Simulation summary

Task: estimate the PET-OMat-S (machine-learned potential) result for orthorhombic Ta3W2Ru3 [Imm2, #44].
Answer: ΔH_f -0.02 eV per atom

Q: What does GGA-PBEsol give for Cs3Rb2AuBiSb [R3m]?
A: The ΔH_f is -0.44 eV per atom.

Q: What does r²SCAN+D3(BJ) give for monoclinic V3SSe5 [Cm, #8]?
A: The ΔH_f is -0.88 eV per atom.

Q: What does r²SCAN give for trigonal MoIrCuAl5 [P3m1, #156]?
A: The ΔH_f is -0.39 eV per atom.

Q: What does vdW-DF2 give for trigonal HfWSi2C4 [P3m1, #156] (30% unlike-species pairs, P3m1 ordering) (remark: doubtful: it includes the strain energy of another functional's geometry)?
A: The ΔH_f is 0.02 eV per atom.

Task: estimate the SevenNet-l3i5 (machine-learned potential) result for tetragonal ordered Tl2S2.5Te0.5 [I4/m, #87].
Answer: ΔH_f -0.16 eV per atom

Task: estimate the GGA-PBEsol result for rhombohedral In2Al5Sb6As [R3m, #160].
Answer: ΔH_f -0.10 eV per atom

Task: estimate the optB88-vdW result for monoclinic TaI3Br [C2/m, #12] (remark: doubtful: it includes the strain energy of another functional's geometry).
Answer: ΔH_f -0.93 eV per atom

Task: estimate the vdW-DF2 result for tetragonal Cu3Sn2Sb [P4/mmm, #123] (remark: doubtful: it includes the strain energy of another functional's geometry).
Answer: ΔH_f 0.49 eV per atom

Task: estimate the vdW-DF-cx result for C15 TaCo2 [Fd-3m, #227] (remark: doubtful: it includes the strain energy of another functional's geometry).
Answer: ΔH_f -0.26 eV per atom

Q: What does rMS-RPBEl give for C14H14Cl2N2OZn [P-1] (remark: doubtful: it includes the strain energy of another functional's geometry)?
A: The ΔH_f is -0.17 eV per atom.

Q: What does WC give for tetragonal TaAsSe [P4/nmm, #129] (remark: doubtful: it includes the strain energy of another functional's geometry)?
A: The ΔH_f is -0.25 eV per atom.

Task: estimate the r²SCAN result for monoclinic lanthanum orthotantalate [P21/c, #14].
Answer: ΔH_f -3.57 eV per atom

Q: What does r²SCAN give for Cs2RbNbOF5 [I4mm]?
A: The ΔH_f is -3.04 eV per atom.

Task: estimate the SCAN result for tetragonal BeZnSn2As4 [I-42m, #121].
Answer: ΔH_f -0.21 eV per atom

Q: What does r²SCAN give for rhombohedral Zr2Fe3Ni [R-3m, #166] (remark: not the ground state)?
A: The ΔH_f is -0.19 eV per atom.

Q: What does PET-OMat-S+D3(BJ) (machine-learned potential) give for monoclinic SbAlCl6 [C2/m, #12]?
A: The ΔH_f is -1.45 eV per atom.

Experimentally, CaO2 (I4/mmm) has a formation enthalpy of -157.5 kcal/mol (CaC2 type, 298 K).
Q: What does RPA@r²SCAN give for tetragonal calcium dioxide (CaO2) [I4/mmm, #139]?
A: The ΔH_f is -2.12 eV per atom.

Task: estimate the HSE result for GeSn6C [R3m] (remark: doubtful: it includes the strain energy of another functional's geometry).
Answer: ΔH_f 0.65 eV per atom

Task: estimate the MACE-MPA-0 (machine-learned potential) result for tetragonal ordered MgS0.5Se0.5 [I41/amd, #141].
Answer: ΔH_f -1.32 eV per atom

Q: What does PET-OMat-S (machine-learned potential) give for orthorhombic Mn2B2Sn [Cmmm, #65]?
A: The ΔH_f is -0.10 eV per atom.

Q: What does GGA-PBEsol give for cubic ordered Zn0.25Mg0.75S [P-43m, #215]?
A: The ΔH_f is -1.13 eV per atom.

Experiment gives SiC (β, cubic, F-43m) a formation enthalpy of -65.3 kJ/mol, or -0.338 eV/atom (298 K).
Q: What does r²SCAN give for rocksalt carborundum [Fm-3m, #225]?
A: The ΔH_f is 0.47 eV per atom.

Q: What does HSE give for triclinic PPbF7 [P-1, #2] (remark: doubtful: it includes the strain energy of another functional's geometry)?
A: The ΔH_f is -2.67 eV per atom.

Task: estimate the SevenNet-l3i5 (machine-learned potential) result for Lu2NO [Imma].
Answer: ΔH_f -2.44 eV per atom

Task: estimate the SOGGA result for Ba2IrAl [R3m].
Answer: ΔH_f -0.30 eV per atom

Task: estimate the PET-OMat-S (machine-learned potential) result for monoclinic PbCd4S3Se2 [C2/m, #12].
Answer: ΔH_f -0.50 eV per atom

Task: estimate the TM result for Mg3Hg3Se5Te [P3m1].
Answer: ΔH_f -0.64 eV per atom

Task: estimate the HSE result for orthorhombic BaCaAg4Ge2S8 [P222, #16].
Answer: ΔH_f -0.83 eV per atom

Task: estimate the optB88-vdW result for orthorhombic Ru3Rh3Al2 [Pmmm, #47] (remark: doubtful: it includes the strain energy of another functional's geometry).
Answer: ΔH_f -0.22 eV per atom

Q: What does PET-MAD-S 1.6 (machine-learned potential) give for tetragonal SrSc2S4 [I422, #97]?
A: The ΔH_f is -2.07 eV per atom.

Q: What does HSE06+D3(BJ) give for triclinic C8H24Cl2AgN4O8 [P-1, #2] (remark: doubtful: it includes the strain energy of another functional's geometry)?
A: The ΔH_f is -0.17 eV per atom.